Computed values

Calculations on a Ga atom (bonded to 4 O; 3.15 Å from the defect) at an O vacancy (charge +2; the missing O was bonded to 1 Ga and 2 Zn; nearest metals Zn at 2.2 Å, Ga at 2.5 Å, Zn at 2.8 Å, Ga at 3.1 Å and Ga at 3.5 Å) in amorphous InGaZnO4 with DFT (r2SCAN) (remark: not checked against measurements; a learned potential made the glass; without the cell's charged background, about 0.2 eV higher per unit of positive charge; with the core hole its sign may differ) yield a ΔE_B(Ga 1s, initial state) with respect to the pristine-film Ga average of -0.01 eV and a change in the atom's initial-state Ga 1s binding energy on introducing the defect of -0.26 eV.